{"formula": "ordered In0.5Ga0.5SeTe", "sg": "P1", "xc": "DFT-HSE06", "remark": "doubtful", "hole mass (harmonic mean over directions) [m_e]": 0.415}